1. Fe2Pt5 (space group #15): r²SCAN resistivity times mean free path along worst axis 19.3 ×10⁻¹⁶ Ω m², spin polarisation of current 59 %
2. Y2IrSn (space group #123): r²SCAN resistivity times mean free path along worst axis 17.6 ×10⁻¹⁶ Ω m²
3. Ba3In2Al2 (space group #12): r²SCAN resistivity times mean free path along worst axis 149 ×10⁻¹⁶ Ω m²
4. Ca3In2Sn (space group #65): r²SCAN resistivity times mean free path along worst axis 44.5 ×10⁻¹⁶ Ω m²
5. In3Se (space group R-3m): r²SCAN+rVV10 resistivity times mean free path along worst axis 15.3 ×10⁻¹⁶ Ω m²
6. Ti2MnGa (space group #123): r²SCAN resistivity times mean free path along worst axis 32.9 ×10⁻¹⁶ Ω m²
7. MnAl (space group #129): r²SCAN resistivity times mean free path along worst axis 26.9 ×10⁻¹⁶ Ω m²
8. Y3Au7Ge4 (space group C2/m): r²SCAN resistivity times mean free path along worst axis 35.3 ×10⁻¹⁶ Ω m²
9. Ta2NbMn3 (space group #123): r²SCAN resistivity times mean free path along worst axis 16.9 ×10⁻¹⁶ Ω m²
10. ScFeAl (space group #38): r²SCAN resistivity times mean free path along worst axis 40.8 ×10⁻¹⁶ Ω m², spin polarisation of current 25 %
11. BaAgGa2Si (space group #44): r²SCAN resistivity times mean free path along worst axis 29.3 ×10⁻¹⁶ Ω m²
12. Ti2NbP (space group #62): r²SCAN resistivity times mean free path along worst axis 23.1 ×10⁻¹⁶ Ω m²